{"compound": "single Ir adatom at an Mn-substituted B-type step of Ir(111), with every second edge atom replaced by Mn", "method": "PBEsol", "remark": "the adatom is metastable, as it's lower once it enters or rearranges the surface; the added element's arrangement is assumed", "E_step − E_terrace (adatom at the lower step edge) [eV]": -1.075}
{"compound": "single cobalt adatom at an A-type step, with its square microfacet, on Cu(111)", "method": "r2SCAN+rVV10", "E_step − E_terrace (adatom at the lower step edge) [eV]": -0.767}
{"compound": "a single Pt adatom at a close-packed step of Mo(110)", "method": "r2SCAN+rVV10", "remark": "the slab's magnetism may be an artefact", "E_step − E_terrace (adatom at the lower step edge) [eV]": -0.422}
{"compound": "single Ru adatom at an A step (with a square microfacet), with In in every third site of its edge, of Ru(0001)", "method": "PBEsol", "remark": "the adatom is metastable, as it's lower once it enters or rearranges the surface; the added element's arrangement is assumed", "E_step − E_terrace (adatom at the lower step edge) [eV]": -1.215}
{"compound": "single Rh adatom at an A-type step on Rh(111) with Zn in every other edge site", "method": "RPBE", "remark": "the added element's arrangement is assumed", "E_step − E_terrace (adatom at the lower step edge) [eV]": -1.010}